First-principles data

Li4CrW3O12 (P1) was studied in r²SCAN+U, where its distance to the next valence band of its spin equals 0.98 eV.
La₂FeZnC (P4/mmm, #123) was studied in DFT (r2SCAN), where its width of hyperbolic range equals 0.00 eV and its mean interband ε2 from 800 to 2500 nm equals 38.